Computed values

LAK on r²SCAN geometries run on amorphous indium gallium zinc oxide with an atomic ratio of In:Ga:Zn = 5:1:6, O atom (bonded to 2 In, 1 Ga and 1 Zn; 2.88 Å from the defect) at an O vacancy holding one H (charge +1; as H on metal; the missing O was bonded to 3 In; nearest metals In at 2.1 Å, In at 2.3 Å, In at 2.5 Å, Zn at 3.4 Å and In at 3.5 Å) (remark: such values missed their lab check; a learned potential made the glass) finished: electric quadrupole coupling constant C_Q of the O-17 nucleus = 3.46 MHz
r²SCAN run on amorphous indium gallium zinc oxide with an atomic ratio of In:Ga:Zn = 1:3:6, O atom (bonded to 1 Ga and 3 Zn; 2.39 Å from the defect) at an O vacancy holding one H (charge -1; as H on metal; the missing O was bonded to 1 In, 1 Ga and 2 Zn; nearest metals Zn at 1.6 Å, Zn at 1.8 Å, Ga at 2.2 Å, In at 2.3 Å and Zn at 2.6 Å) (remark: such values missed their lab check; a learned potential made the glass; it may ionize in a larger cell; metals trap two of the electrons, and in HSE06 such forms are almost never as stable as charge +1) finished: electric quadrupole coupling constant C_Q of the O-17 nucleus = 1.41 MHz, electric-field-gradient (EFG) asymmetry η = 0.57